First-principles data

At the PBEsol level, CoCu2In2 [P3m1, #156] (P = 16 GPa) shows a change in volume of -10.18 %.
According to r2SCAN, Nb2Ta2GeSi [P4mm, #99] has a computed band gap of 0.00 eV.
At the rev-vdW-DF2 level, Cu2CdGeSe2S2 [P1] shows a computed smallest direct gap of 0.168 eV.
At the rVV10 level, NbPt2 [Immm] (-1.6% biaxial strain in the (001) plane) shows a density of states within about 0.2 eV of the Fermi level of 0.555 states/eV per atom, a mean Fermi velocity of 6.028 10⁵ m/s, an energy relative to the unstrained cell of 11.86 meV/atom and a mean in-plane stress, positive in tension of -7.164 GPa.